1. Y5Zn [P4/mmm]: DFT (PBEsol) (remark: without LO-TO splitting) ω_max(Γ) 148 cm⁻¹